First-principles data

formula	system	functional	remark	Hf 4f7/2 XPS peak position on a binding-energy scale zeroed at the adsorbate-free surface's vacuum level and calibrated with one measured line [eV]
monoclinic HfO2(-111) fluorinated to 18.3 F atoms/nm²	surface Hf atom (bonded to 4 O and 3 F; 2.7 Å below the adsorbate-free surface's top heavy atom) beside intact adsorbed SiMe3Cl, adsorbate coverage of 0.76 per nm²	PBEsol ΔSCF on r2SCAN+rVV10 geometries	its lab check passed, but had no case like this; the surface is metastable, as it has a lower form; its calibration, in a metal, may not carry over; a bond of the surface opens; less sure for a transition metal in a compound	24.01